## CdBa2TeO6 (Fm-3m)
r2SCAN meta-GGA results
density-of-states mass of the electrons: 0.26 mₑ
electron mass in the lightest direction: 0.26 mₑ
electron mass in the heaviest direction: 0.26 mₑ
electrons' distance to the next band at their edge: 3.62 eV
density-of-states mass of the holes: 7.72 mₑ
hole mass in the lightest direction: 2.50 mₑ

## MnGeTe2 (I4_1/amd)
r2SCAN+rVV10 results
density-of-states mass of the electrons: 0.47 mₑ
electron mass in the lightest direction: 0.24 mₑ
electron mass in the heaviest direction: 0.27 mₑ
electrons' distance to the next band at their edge: 0.21 eV
density-of-states mass of the holes: 0.50 mₑ
hole mass in the lightest direction: 0.09 mₑ

## BeCN2 (P1)
r2SCAN+rVV10 results
density-of-states mass of the electrons: 0.98 mₑ
electron mass in the lightest direction: 0.26 mₑ
electron mass in the heaviest direction: 2.91 mₑ
electrons' distance to the next band at their edge: 4.69 eV
density-of-states mass of the holes: 2.93 mₑ
hole mass in the lightest direction: 0.69 mₑ

## PdRb4Br2 (I-42d)
r2SCAN+rVV10 results
density-of-states mass of the electrons: 4.866 mₑ
electron mass in the lightest direction: 0.65 mₑ
electron mass in the heaviest direction: 1.576 mₑ
electrons' distance to the next band at their edge: 0.65 eV
density-of-states mass of the holes: 1.619 mₑ
hole mass in the lightest direction: 1.286 mₑ

## SrMgGe (Pnma)
r2SCAN+rVV10 results
density-of-states mass of the electrons: 0.53 mₑ
electron mass in the lightest direction: 0.12 mₑ
electron mass in the heaviest direction: 0.95 mₑ
electrons' distance to the next band at their edge: 0.24 eV
density-of-states mass of the holes: 0.61 mₑ
hole mass in the lightest direction: 0.30 mₑ

## Sc2SrPo4 (P2/c)
r2SCAN+rVV10 results
density-of-states mass of the electrons: 1.50 mₑ
electron mass in the lightest direction: 0.45 mₑ
electron mass in the heaviest direction: 0.89 mₑ
electrons' distance to the next band at their edge: 0.00 eV
density-of-states mass of the holes: 0.44 mₑ
hole mass in the lightest direction: 0.19 mₑ

## Ga2Mg3As4 (C2)
r2SCAN+rVV10 results
density-of-states mass of the electrons: 0.18 mₑ
electron mass in the lightest direction: 0.13 mₑ
electron mass in the heaviest direction: 0.26 mₑ
electrons' distance to the next band at their edge: 0.42 eV
density-of-states mass of the holes: 1.29 mₑ
hole mass in the lightest direction: 0.39 mₑ

## 2H-NbLiSe2 (P6_3/mmc)
r2SCAN meta-GGA results
density-of-states mass of the electrons: 1.90 mₑ
electron mass in the lightest direction: 0.46 mₑ
electron mass in the heaviest direction: 0.68 mₑ
electrons' distance to the next band at their edge: 0.74 eV
density-of-states mass of the holes: 0.67 mₑ
hole mass in the lightest direction: 0.66 mₑ

## SnCsI2Cl (Pnma)
r2SCAN+rVV10 results
density-of-states mass of the electrons: 0.90 mₑ
electron mass in the lightest direction: 0.45 mₑ
electron mass in the heaviest direction: 1.68 mₑ
electrons' distance to the next band at their edge: 0.14 eV
density-of-states mass of the holes: 3.28 mₑ
hole mass in the lightest direction: 0.65 mₑ

## AgCdScI6 (P312)
r2SCAN+rVV10 results
density-of-states mass of the electrons: 0.83 mₑ
electron mass in the lightest direction: 0.41 mₑ
electron mass in the heaviest direction: 0.63 mₑ
electrons' distance to the next band at their edge: 0.71 eV
density-of-states mass of the holes: 2.81 mₑ
hole mass in the lightest direction: 0.73 mₑ

## AlGaSrO4 (P2_1)
r2SCAN meta-GGA results
density-of-states mass of the electrons: 0.41 mₑ
electron mass in the lightest direction: 0.41 mₑ
electron mass in the heaviest direction: 0.44 mₑ
electrons' distance to the next band at their edge: 2.34 eV
density-of-states mass of the holes: 13.24 mₑ
hole mass in the lightest direction: 10.30 mₑ

## In2IBr (Pmma)
r2SCAN meta-GGA results
density-of-states mass of the electrons: 0.44 mₑ
electron mass in the lightest direction: 0.17 mₑ
electron mass in the heaviest direction: 0.47 mₑ
electrons' distance to the next band at their edge: 0.92 eV
density-of-states mass of the holes: 0.85 mₑ
hole mass in the lightest direction: 0.12 mₑ

## LuOI (P4/nmm)
r2SCAN meta-GGA results
density-of-states mass of the electrons: 4.84 mₑ
electron mass in the lightest direction: 1.55 mₑ
electron mass in the heaviest direction: 4.89 mₑ
electrons' distance to the next band at their edge: 0.00 eV
density-of-states mass of the holes: 3.56 mₑ
hole mass in the lightest direction: 0.47 mₑ

## GaSeCl (Pnnm)
r2SCAN meta-GGA results
density-of-states mass of the electrons: 0.34 mₑ
electron mass in the lightest direction: 0.21 mₑ
electron mass in the heaviest direction: 0.54 mₑ
electrons' distance to the next band at their edge: 0.58 eV
density-of-states mass of the holes: 4.66 mₑ
hole mass in the lightest direction: 1.48 mₑ

## tetragonal scheelite BiVO4 (I41/a)
r2SCAN meta-GGA results
density-of-states mass of the electrons: 4.50 mₑ
electron mass in the lightest direction: 0.96 mₑ
electron mass in the heaviest direction: 8.22 mₑ
electrons' distance to the next band at their edge: 0.56 eV
density-of-states mass of the holes: 4.50 mₑ
hole mass in the lightest direction: 1.13 mₑ

## Rb2AgBiBr6 (Fm-3m)
r2SCAN+rVV10 results
density-of-states mass of the electrons: 0.75 mₑ
electron mass in the lightest direction: 0.30 mₑ
electron mass in the heaviest direction: 0.30 mₑ
electrons' distance to the next band at their edge: 2.34 eV
density-of-states mass of the holes: 1.04 mₑ
hole mass in the lightest direction: 0.39 mₑ

## Ca2SrH6 (P-3m1)
r2SCAN+rVV10 results
density-of-states mass of the electrons: 1.28 mₑ
electron mass in the lightest direction: 0.53 mₑ
electron mass in the heaviest direction: 0.55 mₑ
electrons' distance to the next band at their edge: 1.84 eV
density-of-states mass of the holes: 0.32 mₑ
hole mass in the lightest direction: 0.33 mₑ

## ordered SrMg1.2Hg0.8P2 (C2/m)
r2SCAN meta-GGA results
density-of-states mass of the electrons: 0.64 mₑ
electron mass in the lightest direction: 0.18 mₑ
electron mass in the heaviest direction: 3.66 mₑ
electrons' distance to the next band at their edge: 0.39 eV
density-of-states mass of the holes: 0.53 mₑ
hole mass in the lightest direction: 0.17 mₑ

## Cu3PS4 (Pmn21)
r2SCAN+rVV10 results
density-of-states mass of the electrons: 2.02 mₑ
electron mass in the lightest direction: 0.44 mₑ
electron mass in the heaviest direction: 4.04 mₑ
electrons' distance to the next band at their edge: 0.14 eV
density-of-states mass of the holes: 1.39 mₑ
hole mass in the lightest direction: 0.74 mₑ

## NiCaO2 (Fd-3m)
r2SCAN+U results
density-of-states mass of the electrons: 4.86 mₑ
electrons' least distance to the next band, among the states near their edge: 0.00 eV
electron mass in the lightest direction: 2.62 mₑ
electron mass in the heaviest direction: 2.62 mₑ
electrons' distance to the next band at their edge: 0.02 eV
density-of-states mass of the holes: 7.62 mₑ

## Bi2Au3K3 (R-3m)
r2SCAN+rVV10 results
density-of-states mass of the electrons: 0.41 mₑ
electron mass in the lightest direction: 0.13 mₑ
electron mass in the heaviest direction: 6.23 mₑ
electrons' distance to the next band at their edge: 1.04 eV
density-of-states mass of the holes: 1.83 mₑ
hole mass in the lightest direction: 0.39 mₑ

## corderoite (Hg3S2Cl2) (I213)
r2SCAN meta-GGA results
density-of-states mass of the electrons: 0.371 mₑ
electron mass in the lightest direction: 0.379 mₑ
electron mass in the heaviest direction: 0.379 mₑ
electrons' distance to the next band at their edge: 0.88 eV
density-of-states mass of the holes: 8.531 mₑ
hole mass in the lightest direction: 2.605 mₑ

## CdBiAsBr2 (P3m1)
r2SCAN+D4 results
density-of-states mass of the electrons: 0.12 mₑ
electrons' least distance to the next band, among the states near their edge: 1.20 eV
electron mass in the lightest direction: 0.11 mₑ
electron mass in the heaviest direction: 0.17 mₑ
electrons' distance to the next band at their edge: 1.33 eV
density-of-states mass of the holes: 3.07 mₑ

## ZnBe2I4Br2 (I-42d)
r2SCAN+rVV10 results
density-of-states mass of the electrons: 0.73 mₑ
electron mass in the lightest direction: 0.75 mₑ
electron mass in the heaviest direction: 0.92 mₑ
electrons' distance to the next band at their edge: 0.28 eV
density-of-states mass of the holes: 7.98 mₑ
hole mass in the lightest direction: 2.70 mₑ